[ωB97M-V//r²SCAN+rVV10] hydroxylated α-cristobalite SiO₂(101) with 4.9 single silanols per nm², reaction O-Hf(NEt2)3* + H → O-Hf(NEt2)2* + HNEt2 (ligand's removal by a hydrogen atom; following O-H* + Hf(NEt2)4 → O-Hf(NEt2)3* + HNEt2; the grafted Hf is bonded to one O and one OH of the surface), 1.63 nm² cell (remark: not checked against measurements; a lower path may exist; its electronic state is in doubt): E_a from the start of the path = 0.43 eV